formula	space group	system	method	remark	result
CoRu3V4	P4/mmm	(1 1 0) slab, 4.2 Å thick layer	GGA-PBEsol	-	surface energy per unit area 2.54 J m-2
CdCaC2O6	R-3	Ag-on-Ca substitution, 1 out of 4	r²SCAN	-	ΔE_sub 7.94 eV
CuAg4	P4/mmm	(1 0 1) slab, 8.4 Å thick layer	r2SCAN+rVV10	-	calculated energy gap 0.00 eV
AgScSrTe3	P21/m	(0 1 0) slab, 8.5 Å thick layer	HSE	-	calculated direct gap Eg,dir 2.079 eV
YZrGe	I4/mmm	(001) surface, 7.9 Å film	GGA-PBEsol	-	workfunction 2.81 eV
ZrSSe	P63mc	neutral vacancy on the Se sublattice, 24-atom cell, μi = μi(pure element)	r2SCAN+D3(BJ)	-	formation enthalpy 3.76 eV
Al2MgB6	P6/mmm	(10-10) slab, 18.2 Å thick layer	GGA-PBEsol	-	workfunction 5.07 eV
Ga2Al5N7	Imm2	C substituting for N (site 2 of 4), 14.3% C	LDA	-	calculated largest energy gap near the Fermi level 1.537 eV; calculated HOMO-LUMO energy gap ΔEHL 0.000 eV
Al2InPSb2	P3m1	-	PET-MAD-S 1.6 (machine-learned potential)	-	mean atomic volume 28.0 Å3/atom
ZnBeS2	Pna21	(1 0 0) slab, 12.4 Å thick layer	SCAN+rVV10	doubtful: it includes the strain energy of another functional's geometry	surface energy per unit area 0.67 J m-2
rock-salt InAs	Fm-3m	Pb-on-In substitution, 1 out of 16	r²SCAN	-	N(E) within ~0.4 eV of EF 0.516 states/eV per atom
Zr2S3Se	Pmn21	-	r²SCAN	-	me* 0.73 m_0